DFT results

Formula & Symmetry & Functional & Lattice parameter a [angstrom] & Length of lattice vector c [angstrom] \\
\hline
Ga$_4$Al$_2$N$_3$As$_3$ & P3m1, no. 156 & DFT-r2SCAN & 3.599 & 17.51 \\
ordered In$_{0.75}$Ga$_{0.25}$Te & P3m1, no. 156 & PBE+D3(BJ) & 4.248 & 17.52 \\